4H-silicon carbide, Mn at the C position, 4H, C(k) site, q = +2, 3 unpaired electrons, off-center Mn resembling an interstitial-vacancy pair / HSE (remark: from a small supercell, whose images affect the defect strongly) / minimum principal value of the onsite force-constant tensor Φ_ii of the manganese atom: 14.6 eV/Å² / on-site force constant of Mn along the intermediate principal axis: 24.2 eV/Å² / maximum principal value of the onsite force-constant tensor Φ_ii of the manganese atom: 24.3 eV/Å²
zinc blende Ge0.5Si0.5 (F-43m), Mn at the Si position, ordered structure, neutral charge state, 3 unpaired electrons / GGA-PBEsol (remark: rough, as its electronic state depends on the k-points) / minimum principal value of the onsite force-constant tensor Φ_ii of the manganese atom: 9.1 eV/Å² / on-site force constant of Mn along the intermediate principal axis: 9.1 eV/Å² / maximum principal value of the onsite force-constant tensor Φ_ii of the manganese atom: 10.6 eV/Å²